crystal & symmetry & system & theory & remark & result \\
\hline
BiSnAu$_{2}$In(0 1 0) & C2/m & film thickness 6.7 Å & LDA & doubtful & near-Fermi-level density of states (DOS, window half-width ≈ 0.2 eV) 0.359 states/eV per atom \\
GaPd$_{2}$BaSb(1 0 0) & P4/nmm & film thickness 6.9 Å & HSE06 & - & near-Fermi-level density of states (DOS, window half-width ≈ 0.2 eV) 0.530 states/eV per atom \\
In$_{3}$Pd$_{2}$Ca$_{3}$Ge(10$\bar{1}$0) & P$\bar{6}$2m & film thickness 19.7 Å & HSE06 & - & near-Fermi-level density of states (DOS, window half-width ≈ 0.2 eV) 0.288 states/eV per atom \\
GaIr$_{2}$YCa(1 0 0) & Imm2 & film thickness 10.1 Å & HSE06 & - & near-Fermi-level density of states (DOS, window half-width ≈ 0.2 eV) 0.358 states/eV per atom \\
MnCo5 & P4/mmm & - & r2SCAN & - & near-Fermi-level density of states (DOS, window half-width ≈ 0.2 eV) 0.747 states/eV per atom; spin polarisation in the vicinity of the Fermi level -54.12 %; highest spin magnetic moment among all atomic sites 3.103 μ_B \\
Au3In4Sb2 & Immm & (010) surface, 4.7 Å film & PBEsol & doubtful & near-Fermi-level density of states (DOS, window half-width ≈ 0.2 eV) 0.398 states/eV per atom \\
Ga$_{3}$NbTi$_{4}$(1 0 0) & I4/mmm & film thickness 6.5 Å & PBEsol & - & near-Fermi-level density of states (DOS, window half-width ≈ 0.2 eV) 1.129 states/eV per atom \\
Al & R$\bar{3}$m & - & vdW-DF-cx & - & near-Fermi-level density of states (DOS, window half-width ≈ 0.2 eV) 0.407 states/eV per atom; average Fermi velocity 12.50 10⁵ m/s \\
La$_{2}$PAs(1 1 0) & P4/mmm & film thickness 6.0 Å & PBEsol & - & near-Fermi-level density of states (DOS, window half-width ≈ 0.2 eV) 0.072 states/eV per atom \\
Mo$_{4}$TaTi(1 0 0) & Cmmm & film thickness 6.7 Å & v2-sregTM & - & near-Fermi-level density of states (DOS, window half-width ≈ 0.2 eV) 1.181 states/eV per atom \\
Bi$_{2}$Ag$_{2}$Sr(1 0 0) & P4/nmm & film thickness 4.7 Å & r2SCAN & - & near-Fermi-level density of states (DOS, window half-width ≈ 0.2 eV) 0.230 states/eV per atom \\
ZnScMg$_{2}$(1 0 0) & I4/mmm & film thickness 6.8 Å & SOGGA & - & near-Fermi-level density of states (DOS, window half-width ≈ 0.2 eV) 0.901 states/eV per atom \\
CoTiAs(0 1 0) & Pnma & film thickness 7.3 Å & vdW-DF-cx & - & near-Fermi-level density of states (DOS, window half-width ≈ 0.2 eV) 0.881 states/eV per atom \\
L12 Cu$_{3}$Au & - & - & r2SCAN+SOC & - & near-Fermi-level density of states (DOS, window half-width ≈ 0.2 eV) 0.257 states/eV per atom; average Fermi velocity 8.534 10⁵ m/s \\
CoMnVSi(1 1 0) & F$\bar{4}$3m & film thickness 7.9 Å & r2SCAN & doubtful & near-Fermi-level density of states (DOS, window half-width ≈ 0.2 eV) 0.669 states/eV per atom; spin polarisation in the vicinity of the Fermi level -36.37 %; highest spin magnetic moment among all atomic sites 2.370 μ_B \\
Al$_{6}$RhIr$_{5}$(0 1 0) & Cmmm & film thickness 19.0 Å & MS0 & - & near-Fermi-level density of states (DOS, window half-width ≈ 0.2 eV) 0.253 states/eV per atom \\
NiRhMg$_{4}$ & I422 & - & TM & doubtful & near-Fermi-level density of states (DOS, window half-width ≈ 0.2 eV) 0.486 states/eV per atom \\
Al$_{2}$Co$_{3}$Nb(1 0 1) & P4/mmm & film thickness 10.6 Å & v2-sregTM & - & near-Fermi-level density of states (DOS, window half-width ≈ 0.2 eV) 0.648 states/eV per atom \\
Zr4CoGa & P4/mcc & (101) surface, 8.3 Å film & r2SCAN+SOC & - & near-Fermi-level density of states (DOS, window half-width ≈ 0.2 eV) 1.160 states/eV per atom \\
FeV$_{2}$(11$\bar{2}$0) & P$\bar{3}$m1 & film thickness 8.1 Å & LDA & - & near-Fermi-level density of states (DOS, window half-width ≈ 0.2 eV) 1.138 states/eV per atom \\
AgAuCaSr & - & (110)-oriented film, ≈8-Å-thick layer & r2SCAN & - & near-Fermi-level density of states (DOS, window half-width ≈ 0.2 eV) 0.698 states/eV per atom \\
Bi$_{2}$Pt(1 0 0) & Pnnm & film thickness 11.2 Å & HSE06 & - & near-Fermi-level density of states (DOS, window half-width ≈ 0.2 eV) 0.325 states/eV per atom \\
In$_{2}$PdZr(0 1 0) & Cmcm & film thickness 10.4 Å & r2SCAN & - & near-Fermi-level density of states (DOS, window half-width ≈ 0.2 eV) 0.542 states/eV per atom \\
Mo$_{2}$Ta$_{5}$ & - & (0001)-oriented film, ~13 Å slab cut parallel to {111} of the cubic parent structure, with Nb occupying the outermost Ta sites & PBEsol & - & near-Fermi-level density of states (DOS, window half-width ≈ 0.2 eV) 1.101 states/eV per atom \\